r²SCAN+U gives NaMgFe(SO4)3 (R-3, #148) a dNN(S–O) of 1.45 Å, a dNN(Fe–O) of 1.96 Å, a dNN(Mg–O) of 2.02 Å and a dNN(Na–O) of 2.41 Å.
r²SCAN+U predicts that nickel rhenium fluoride (NiReF6) (R-3, #148) has a dNN(Re–F) of 1.96 Å and a dNN(Ni–F) of 2.00 Å.
r²SCAN+rVV10 gives Rb6AsP (P-6m2) a dNN(Rb–As) of 3.44 Å, a dNN(Rb–P) of 3.44 Å and a nearest-neighbour Rb–Rb distance of 3.50 Å.
r2SCAN predicts that intermetallic SrY5 (Amm2, #38) has a nearest-neighbour Y–Y distance of 3.55 Å and a nearest-neighbour Sr–Sr distance of 3.69 Å.